DFT results

transition-state theory on r2SCAN+rVV10 (no better than guessing on published processes) gives the initial uptake of methoxo(methyl)bis(methylcyclopentadienyl)hafnium with no inhibitor on bare Cu(111) versus α-cristobalite SiO2(101) with 4.9 NH2 per nm² (p_precursor = 10 Pa) (remark: this method missed its lab check on sticking probabilities; first steps on ideal surfaces, not a film's selectivity; the limits are for a further step that takes 1 s or no time; the slab has a lower form; this approach missed its lab check on selectivity; uptake on Cu(111) may be too high) a lower limit of log10 of the uptake rate on Cu(111) over that on aminated cristobalite (150 °C) of 7.1, a lower limit of log10 of the uptake rate on Cu(111) over that on aminated cristobalite (250 °C) of 5.7, a lower limit of log10 of the uptake rate on Cu(111) over that on aminated cristobalite (350 °C) of 5.0, a upper limit of log10 of the uptake rate on Cu(111) over that on aminated cristobalite (150 °C) of 12.3, a upper limit of log10 of the uptake rate on Cu(111) over that on aminated cristobalite (250 °C) of 10.7 and a upper limit of log10 of the uptake rate on Cu(111) over that on aminated cristobalite (350 °C) of 9.2. HSE06-D3(BJ)//r2SCAN+rVV10 predicts that the reaction Ru(tmm)(CO)3 → Ru(tmm)(CO)2* + CO (Ru(tmm)(CO)3 = tricarbonyl(trimethylenemethane)ruthenium) on HfO2(-111) (monoclinic, chlorinated, terminal Cl 2.3/nm², bridging Cl 6.9/nm²) (1.31 nm² periodic slab model) (remark: r2SCAN+rVV10 missed its lab check on barriers; includes the strain of a crowded layer) has a ΔE‡ (from the adsorbed state) of 1.96 eV and a TS energy relative to separated reactants of 1.35 eV. ωB97M-V//r2SCAN+rVV10 gives the reaction Mo(NMe2)3* + H2 → MoH(NMe2)2* + HNMe2 (with further changes of bonds) on hydroxylated monoclinic ZrO2(-111), with 4.5 bridging OH per nm², carrying the product of O-H* + Mo(NMe2)4 → O-Mo(NMe2)3* + HNMe2 (1.33 nm² cell) (remark: not checked against measurements; a barrierless path may exist; a bond of the adsorbed molecule is much longer than in the gas; includes a rearrangement of the surface; the precursor's own reaction is doubtful) a ΔE‡ (from the adsorbed state) of 0.72 eV. transition-state theory on HSE06-D3(BJ)//r2SCAN+rVV10 predicts that the reaction C2H2N3* + H2O → triazole + OH* at a full inhibitor layer of 1,2,4-triazole (bound by triazole + NH2* → C2H2N3* + NH3; 3.4 per nm²) on a-Si3N4 with 4.3 NH2/nm² and 4.3 NH/nm² (1.16 nm² surface unit cell, gas-phase pressure of 10 Pa) (remark: r2SCAN+rVV10 missed its lab check on layers' densities and losses; its edge-sharing tetrahedra may be unusually reactive; one patch of a glass that a learned potential made; the slab has a lower form) has an Arrhenius activation energy of the gaseous product's desorption step, 250 °C of 0.98 eV and a lg(k_des/s⁻¹) for gaseous product desorption, T = 250 °C of 7.3.